Simulation summary

Formula  System  Theory  Remark  Height of the monolayer's topmost atom above that of the uncoated surface, excluding hydrogen atoms [Å]
bare W(110)  ordered monolayer of the thiol C12H26S (R-SH → RS* + ½ H2, R = dodecyl), 3.54 molecules per nm², 1 per cell  rev-vdW-DF2  this kind of calculation missed its lab check  12.1
bare anatase TiO2(101)  ordered monolayer of the alcohol C8H18O (R-OH → RO* + H*, R = octyl, H* on a surface anion), 2.58 molecules per nm², 1 per cell  rev-vdW-DF2  this kind of calculation missed its lab check; protons moved, so the layer isn't quite the equation's product  5.9